1. B$_3$Si in Imma, No. 74, nickel dopant on a silicon site (Ni$_\text{Si}$) (site 1 of 2), on 1 of 8 sublattice sites: PBEsol substitution energy 2.2 eV
2. intermetallic Zr$_2$NbAu in P4/mmm, No. 123, neutral niobium vacancy defect (Vac$_\text{Nb}$), 32-atom simulation cell, with respect to the elemental phases: r2SCAN+D3(BJ)-ATM formation energy 1.8 eV